Computed values

Formula & Space group & Method & Elastic stiffness c33 [GPa] & Elastic stiffness c44 [GPa] & Poisson's ratio from the Hill-averaged bulk and shear moduli & Aggregate compressional wave velocity V$_P$ [km s⁻¹] & v$_t$ (polycrystal) [km s⁻¹] & Elastic-constant Debye temperature T$_D$ [K] \\
\hline
Zn$_2$PtPd$_3$ & P4/mmm & PBEsol & 223.7 & 101.8 & 0.344 & 4.709 & 2.297 & 318.7 \\
Hg$_2$CuBS$_4$ & I$\bar{4}$ & PBEsol & 99.79 & 39.49 & 0.343 & 4.304 & 2.106 & 265.2 \\